GGA-PBEsol gives SnGeN2 (space group Ima2) (+1% biaxial strain in the (001) plane) an electron effective mass m* of 0.26 m_e.
vdW-DF2 gives cubic GeO6Sr2Ti (space group Fm-3m) (remark: doubtful) an electron effective mass m* of 1.63 m_e.
GGA-PBEsol predicts that Sr2GeMnO6 (space group P-3m1) (at 3 GPa) (remark: not the ground state) has an electron effective mass m* of 1.76 m_e.
r2SCAN meta-GGA gives GeSi5N8 (space group Pm) (-3% biaxial strain in the (010) plane) an electron effective mass m* of 0.49 m_e.
DFT-LDA gives HfSiC2 (space group P63mc) an electron effective mass m* of 0.47 m_e.
DFT-LDA gives cubic strontium zirconium oxide (space group Pm-3m) an electron effective mass m* of 0.46 m_e.
GGA-PBEsol gives monoclinic Al3N6Sc2Y (space group C2/m) (remark: doubtful) an electron effective mass m* of 0.22 m_e.
r2SCAN meta-GGA gives monoclinic O5TaV (space group P2_1/m) (+3% (010) biaxial strain) (remark: doubtful) an electron effective mass m* of 3.66 m_e.
WC gives hexagonal LiNaS2 (space group P6_3/mmc) (+3% (0001) biaxial strain) an electron effective mass m* of 0.41 m_e.
GGA-PBE gives tetragonal barium titanium oxide (+1.6% strain along [001], no Poisson relaxation) an electron effective mass m* of 0.67 m_e. When BaTiO3 (P4mm) is measured, the electron mass is 6.5 m_e (n-type).
GGA-PBEsol gives tetragonal O6Pb2SnZr (space group P4mm) ([001] axis strained uniaxially by -3.6%) an electron effective mass m* of 0.32 m_e.
rev-vdW-DF2 predicts that SiO2 (space group I4/mcm) has an electron effective mass m* of 0.46 m_e. Experimentally, SiO2 (amorphous) has an electron mass of 0.5 m_e (film, tunnelling effective mass, thermally grown thin oxide, Fowler-Nordheim tunnelling).
GGA-PBEsol gives tetragonal Ag2KPS4 (space group I-42m) (at 2 GPa) an electron effective mass m* of 0.23 m_e.
GGA-PBE gives tetragonal Ba2HfO6Zr (space group P4/mmm) (keeping the Ba2ZrTiO6 lattice) an electron effective mass m* of 0.47 m_e.
GGA-PBE predicts that monoclinic Ge2O8SiZr (space group C2) has an electron effective mass m* of 0.68 m_e.
GLLB-SC predicts that orthorhombic BeBrCl (space group Ima2) ([001] axis strained uniaxially by -1%) has an electron effective mass m* of 0.55 m_e.